DFT results

Cl6 Cu2 Zr1(012) surface (P1) by r2SCAN+D4 -> surface energy per unit area 0.12 J/m2
hexagonal K<sub>2</sub>GeF<sub>6</sub>(10-11) surface (P6<sub>3</sub>mc) by DFT (r2SCAN) -> surface energy per unit area 0.26 J/m2
Hg8Zn3RuTe12 (P1), (010) surface by r2SCAN+rVV10 -> surface energy per unit area 0.38 J/m2
ThSc2Fe9 (R-3m), (10-11) surface by DFT (r2SCAN) -> surface energy per unit area 2.02 J/m2
Se3 Sr1 Ta1(10-10) surface (P6<sub>3</sub>/mmc) by r2SCAN+rVV10 -> surface energy per unit area 0.28 J/m2
β-YAl<sub>3</sub>(10-11) surface by DFT (PBEsol) -> surface energy per unit area 1.35 J/m2
Nb2 Pd1 Te6(10-13) surface (P-31m) by r2SCAN+rVV10 (remark: perhaps lowered by a distortion) -> surface energy per unit area 0.25 J/m2
Cu2 Hg1 S2 Se2 Sn1(111) surface (C2) by DFT (r2SCAN) -> surface energy per unit area 0.40 J/m2
Ge3 La1 Os1(102) surface (I4mm) by DFT (PBEsol) -> surface energy per unit area 1.44 J/m2
Ag16 Ge7 O24 Ru1(101) surface (P1) by DFT (r2SCAN) -> surface energy per unit area 0.74 J/m2
Ni1 P1 Y1(0001) surface (P6<sub>3</sub>/mmc), nonmagnetic calculation by DFT (r2SCAN) -> surface energy per unit area 1.95 J/m2
NaIr2O6 (P-31m), (0001) surface by DFT (r2SCAN) -> surface energy per unit area 0.30 J/m2
Li4 Se8 Sn3(100) surface (C2/m) by DFT (r2SCAN) -> surface energy per unit area 0.32 J/m2
Br6 Gd1 Li3(100) surface (C2) by r2SCAN+rVV10 -> surface energy per unit area 0.26 J/m2
N2 Sc3 Sn1(10-10) surface (P6<sub>3</sub>/mmc) by DFT (r2SCAN) -> surface energy per unit area 1.35 J/m2
Pd3CuGa (Cmmm), (010) surface by DFT (r2SCAN) -> surface energy per unit area 1.48 J/m2